Computed values

r2SCAN+rVV10 predicts that MgRh2 in P6_3/mmc, no. 194 has a density of states within about 0.4 eV of the Fermi level of 0.735 states/eV per atom. HSEsol gives V5W4 in I4/mmm, no. 139 a density of states within about 0.4 eV of the Fermi level of 0.827 states/eV per atom. optPBE-vdW predicts that a neutral missing antimony atom (site 2 of 3) in In7As2Sb5 in C2/m, no. 12 (simulation box of 42 atoms) has a density of states within about 0.4 eV of the Fermi level of 0.530 states/eV per atom. r²SCAN predicts that nickel at the molybdenum position in MoP2 in Cmc2_1, no. 36 (1 out of 12) has a density of states within about 0.4 eV of the Fermi level of 0.218 states/eV per atom. r²SCAN gives niobium at the tantalum position in Ta2RuCo5 in Cmmm, no. 65 (1 out of 8) a density of states within about 0.4 eV of the Fermi level of 0.922 states/eV per atom. HSE predicts that Pd7Cu4Ga in P-3m1, no. 164 has a density of states within about 0.4 eV of the Fermi level of 0.280 states/eV per atom. v2-sregTM gives neutral antisite aluminum on the niobium sublattice in Ti2NbAl9 in I4/mmm, no. 139 (simulation box of 48 atoms) a density of states within about 0.4 eV of the Fermi level of 0.329 states/eV per atom. HSE gives a neutral missing silicon atom (next to 1 Mo, 5 Si and 4 Ti) in TiWMo2Si8 in P4/mmm, no. 123 (simulation box of 48 atoms) a density of states within about 0.4 eV of the Fermi level of 0.208 states/eV per atom.